[r2SCAN] amorphous-phase InGaZnO4, Ga atom (bonded to 4 O; 2.51 Å from the defect) at interstitial H (charge +1; as a hydroxyl; nearest metals Zn at 2.4 Å, Ga at 2.5 Å, In at 2.8 Å, In at 2.9 Å and Zn at 2.9 Å) (remark: not checked against measurements; a learned potential made the glass; includes a lasting rearrangement of the glass; without the cell's charged background, about 0.2 eV higher per unit of positive charge; with the core hole its sign may differ): initial-state Ga 1s binding-energy shift (relative to its element's mean in the defect-free film) = -0.20 eV, initial-state Ga 1s binding-energy shift (relative to the same atom without the defect) = 0.24 eV
[r2SCAN] amorphous indium gallium zinc oxide with an atomic ratio of In:Ga:Zn = 1:2:1, Ga atom (bonded to 5 O; 2.79 Å from the defect) at an O vacancy holding one H (charge -1; as H on metal; the missing O was bonded to 1 Ga and 3 Zn; nearest metals Zn at 1.7 Å, Zn at 1.8 Å, Zn at 2.3 Å, Ga at 2.8 Å and In at 3.5 Å) (remark: not checked against measurements; a learned potential made the glass; metals trap two of the electrons, and in HSE06 such forms are almost never as stable as charge +1; without the cell's charged background, about 0.2 eV higher per unit of positive charge; with the core hole its sign may differ): initial-state Ga 1s binding-energy shift (relative to its element's mean in the defect-free film) = -0.01 eV, initial-state Ga 1s binding-energy shift (relative to the same atom without the defect) = 0.55 eV